Computed values

Formula & Space group & Case & Method & Remark & Result & measured \\
\hline
MnNbO4 & Cmmm & - & DFT (LDA) & not the ground state; doubtful: it includes the strain energy of another functional's geometry & formation energy -2.38 eV/atom & - \\
hexagonal WS2 & #194 & biaxial ε∥ = -2.4%, (0001) plane & PBE+D3(BJ) & - & lattice constant a 3.078 Å; lattice constant c 12.23 Å; density 8.208 g/cm³; mean distance to the nearest neighbour 2.393 Å; shortest distance from S to its first shell of neighbours 2.393 Å; longest distance from S to its first shell of neighbours 2.393 Å & unstrained WS2 (2H, P63/mmc): a = 3.154 Å; unstrained WS2 (tungstenite, P63/mmc): density = 7.7325 g/cm³ (X-ray) \\